Computed values

r2SCAN+rVV10 predicts that the reaction PH2* → PH* + H* (decomposition of an adsorbed fragment; the group's H moves to a surface Si atom that is two bonds from its site, and its P atom bonds to a surface Si atom that is two bonds from its site) at the two atoms of one dimer (Si-PH2 and Si-H) on otherwise clean Si(001)-2×1, strained by +3.0% in its plane (2.51 nm² cell) (remark: a bare dimer is flat rather than buckled in some state; on this stretched face a flat dimer may be lower) has a zero-point correction to the activation barrier, from the start of the path of -0.11 eV.
r2SCAN+rVV10 gives the reaction O-H* + SiMe3(NC4H8) → O-SiMe2(NC4H8)* + CH4 (first ligand exchange) on silanol-terminated SiO2(101) in the α-cristobalite structure, αOH = 4.9 OH/nm² (single silanols only) (surface cell area 1.63 nm²) a ΔZPE‡ (transition state minus adsorbed state) of -0.03 eV, a zero-point vibrational energy (ZPVE) correction to the TS energy, relative to the separated reactants of -0.03 eV, a ΔE_ZPE of adsorption, prior to reaction of 0.00 eV and a change in zero-point energy from the separated reactants to the separated products of -0.03 eV.